crystal & symmetry & functional & electrical resistivity at 300 K [micro-ohm cm] \\
\hline
Dy-Ni-Ir compound Dy4Ni3Ir & No. 25 & r²SCAN & 34.2 \\
Zr2Ta2C3 & C2/m & r²SCAN & 19.8 \\
terbium nickel silicide (Tb2Ni3Si5) & No. 72 & PBEsol & 22.7 \\
Ho-Pt-Sn compound HoPtSn & No. 189 & r²SCAN & 30.8 \\
Ca-Y-Pt compound Ca3YPt4 & No. 6 & r²SCAN & 11.8 \\
Na-Pt-Al compound Na2Pt3Al9 & No. 63 & r²SCAN & 29.5 \\
Tb-Ni-Ir compound Tb2NiIr & No. 11 & r²SCAN & 26.4 \\
Pd5Al6 & Immm & r²SCAN & 13.6 \\
niobium molybdenum gallium carbide (NbMoGaC) & No. 164 & PBEsol & 29.5 \\
Y-Pd compound Y3Pd4 & No. 148 & r²SCAN & 33.9 \\
La-Cu-Ga compound La2Cu7Ga3 & No. 10 & r²SCAN & 22.6 \\
palladium aluminum selenide (Pd5AlSe2) & No. 139 & r²SCAN & 68.7 \\
Ta4Nb2C5 & C2/m & r²SCAN & 34.4 \\
titanium gallium carbide (Ti4GaC2) & No. 63 & r²SCAN & 31.6 \\
hafnium zirconium carbide (Hf5ZrC4) & No. 12 & r²SCAN & 85.9 \\
Zr-Bi compound ZrBi & No. 63 & r²SCAN & 114.2 \\
titanium mercury nitride (Ti2HgN) & No. 194 & r²SCAN & 18.8 \\
palladium telluride (Pd5Te6) & No. 12 & r²SCAN & 67.5 \\
Au-Cd-Sn compound AuCdSn & No. 216 & r²SCAN & 9.1 \\
hafnium zirconium carbide (Hf2ZrC3) & No. 164 & PBEsol & 14.5 \\
Sr-In compound Sr5In3 & No. 140 & r²SCAN & 87.8 \\
titanium nickel arsenide (Ti4Ni2As3) & No. 38 & r²SCAN & 98.8 \\
hafnium titanium nitride (Hf3TiN4) & No. 166 & r²SCAN & 23.1 \\
Sc3TaN4 & Cmmm & PBEsol & 15.1 \\